HSE run on BaLa8Ir4 [#2], neutral iridium-site vacancy (site 1 of 2), relative to the pure elements, supercell of 26 atoms (remark: doubtful: it includes the strain energy of another functional's geometry) finished: formation energy = 2.35 eV
GGA-PBEsol run on Ag2In3Bi [#42], (110) facet, d_slab = 9.9 Å finished: density of states within about 0.2 eV of the Fermi energy = 0.425 states/eV per atom
HSE run on Sc3Pd2In4 [#174], neutral palladium on the scandium site, 27-atom supercell finished: density of states within about 0.4 eV of the Fermi energy = 0.351 states/eV per atom
HSEsol run on Cs2CaF4 [I4/mmm], (001) surface, 22.1 Å film finished: calculated VBM–CBM gap = 6.91 eV
r²SCAN run on Fe3Pt2, (001) film, about 9 Å thick ({100} on the underlying cubic axes), with Mn for the outermost Fe finished: total magnetic moment per atom = 2.48 μB/atom
HSE run on GeSe2 [#43], rhenium substitutional on germanium (site 1 of 2), 1/12 substitution (remark: doubtful: it includes the strain energy of another functional's geometry) finished: ΔE_sub = 1.26 eV
r²SCAN run on Ba2PtAl2 [#166], (11-20) facet, d_slab = 6.4 Å finished: density of states within about 0.2 eV of the Fermi energy = 0.838 states/eV per atom
HISS run on YPt3As [I4mm], (100) surface, 8.0 Å film (remark: doubtful: it includes the strain energy of another functional's geometry) finished: γ_surf = 1.52 J/m2
GGA-PBEsol run on ScTiIrNi [F-43m], (110) surface, 6.6 Å film finished: γ_surf = 1.71 J/m2
AM05 run on La2CoZnBi [#123], neutral hydrogen interstitial, 30-atom supercell finished: density of states within about 0.4 eV of the Fermi energy = 0.420 states/eV per atom
HSE run on CsScCdBr6 [#149] finished: lattice parameter a = 7.106 Å, c = 8.161 Å
GGA-PBEsol run on SrAu11Cu [#2], neutral hydrogen interstitial, 26-atom supercell finished: density of states within about 0.4 eV of the Fermi energy = 0.268 states/eV per atom
r²SCAN run on NaYPO4F [#12], calcium substitutional on yttrium, 1/4 substitution finished: lattice parameter a = 9.010 Å, length of lattice vector b = 6.971 Å, c = 6.478 Å, average distance from the dopant site to its 8 nearest neighbors = 2.397 Å, relative change in mean atomic volume = 1.607 %
r²SCAN run on MgLaPd2Zn [#119] finished: lattice parameter a = 4.073 Å, c = 12.21 Å
HSE run on CaYIr4 [#216] finished: density of states within about 0.4 eV of the Fermi energy = 0.598 states/eV per atom
PET-OMAD-S (machine-learned potential) run on SrAu3Ge [#12], neutral germanium-site vacancy, relative to the pure elements, supercell of 30 atoms finished: formation energy = 1.68 eV
GGA-PBEsol run on CaCu2O3 [#59], antimony substitutional on calcium, 1/8 substitution finished: ΔE_sub = 4.38 eV
HSE run on NbFe2In [#225], (110) facet, d_slab = 8.6 Å (remark: doubtful: this k-mesh is coarse for a metal) finished: work function Φ = 4.58 eV
HISS run on Cd5S3Te2 [#44], (100) facet, d_slab = 6.5 Å finished: E_vac − E_VBM = 6.45 eV
DFT-LDA run on LiCaBi [#62], (100) facet, d_slab = 11.5 Å (remark: doubtful: the cell's symmetry or starting geometry may have kept it from a lower structure) finished: electron affinity = 3.15 eV
HSE run on SnGeSi14 [#119] finished: calculated largest eigenvalue gap in the neighborhood of the Fermi level = 0.781 eV, calculated E_LUMO − E_HOMO = 0.781 eV
HSE12s run on SrCaAu2Zn2 [P-3m1], (11-20) surface, 9.0 Å film finished: density of states within about 0.2 eV of the Fermi energy = 0.489 states/eV per atom
r²SCAN run on Mg4N2HF [#74] finished: lowest photon energy hν with α ≥ 10 μm⁻¹ = 4.118 eV, reflectivity R(λ = 589 nm) = 13.34 %, index of refraction at 589 nm = 2.150, imaginary part of the refractive index at 589 nm = 0.039, index of refraction at 193 nm = 1.908, imaginary part of the refractive index at 193 nm = 1.088
SOGGA run on In6GaAs2Sb5 [#8], neutral antimony-site vacancy (site 5 of 5), 42-atom supercell finished: calculated E_LUMO − E_HOMO = 0.000 eV